When La2Ni4Ge3As (P4mm) is calculated with r2SCAN meta-GGA, the volumetric mass density is 7.74 g/cc, the E$_{compound}$ − E$_{competing}$ phases is 43 meV atom⁻¹, the cohesive energy per atom is 4.86 eV per atom and the DOS(E$_F$) is 0.65 per eV per atom.
We ran r2SCAN meta-GGA on ordered Mg$_{0.8}$Zn$_{0.2}$O (I4/m, tetragonal) and found that its volumetric mass density is 4.31 g/cc, its E$_{compound}$ − E$_{competing}$ phases is 17 meV atom⁻¹ and its cohesive energy per atom is 4.94 eV per atom.
We ran r2SCAN meta-GGA on Co$_3$O$_8$Ru (Immm, orthorhombic) and found that its volumetric mass density is 6.25 g/cc, its E$_{compound}$ − E$_{competing}$ phases is -11 meV atom⁻¹, its cohesive energy per atom is 4.76 eV per atom and its DOS(E$_F$) is 0.25 per eV per atom.
When Ba$_{15}$O$_{48}$Ti$_{12}$YZr$_4$ (Cm, monoclinic) is calculated with r2SCAN meta-GGA, the volumetric mass density is 5.96 g/cc, the E$_{compound}$ − E$_{competing}$ phases is 13 meV atom⁻¹ and the cohesive energy per atom is 6.58 eV per atom.